compound & symmetry & system & theory & remark & result \\
\hline
orthorhombic Bi$_{2}$O$_{5}$Si & Cmc2$_{1}$ & (110) surface plane, top layer Bi, then O, from the bulk band edges & r2SCAN & - & valence band maximum below the vacuum level 5.07 eV \\
trigonal Bi$_{2}$Mg$_{4}$O$_{9}$ & P$\bar{3}$c1 & Li at the Mg position (Li$_{Mg}$), crystallographic site 4d, x/a = 1/3, y/b = 2/3, z/c = 0.31 & DD-RSH-CAM & - & trap level E$_{t}$ − E$_{v}$ (3+/2+) 0.71 eV; trap depth E$_{c}$ − E$_{t}$ (3+/2+) 3.29 eV; trap level E$_{t}$ − E$_{v}$ (0/1−) 2.08 eV; trap depth E$_{c}$ − E$_{t}$ (0/1−) 1.92 eV \\
monoclinic Fe$_{2}$O$_{7}$Rb$_{8}$ & P2$_{1}$/c & (010) surface plane, top layer Rb, then Rb, O, FeO$_{2}$, Rb, Rb, O, Rb, Rb, FeO$_{2}$, O, Rb, Rb, Rb, Rb, O, FeO$_{2}$, Rb and Rb, from the bulk band edges & HSE06 & - & electron affinity (EA) -0.44 eV \\
monoclinic O$_{2}$Zr & - & Ga–Mg defect pair (Ga$_{Zr}$–Mg$_{Zr}$) & HSE06 & the host may rearrange around Ga_Zr–Mg_Zr(-1) & trap level E$_{t}$ − E$_{v}$ (1−/3−) 1.87 eV; trap depth E$_{c}$ − E$_{t}$ (1−/3−) 3.34 eV \\